{"compound": "ordered YSc0.5Al0.5N2", "space_group": "P2/m, No. 10", "method": "r²SCAN", "bulk elastic modulus [GPa]": 190}